Computed values

[harmonic transition-state theory on optB88-vdW//rev-vdW-DF2] the reaction H2* → 2 H* on Ru(0001) (remark: the same calculation in rev-vdW-DF2 missed its lab check on barriers; it probably has a faster way to split): log10 of the reverse reaction rate per site in s⁻¹ at unit coverages and 300 °C = 7.9, log10 of the reactive sticking coefficient at 300 °C = 0.0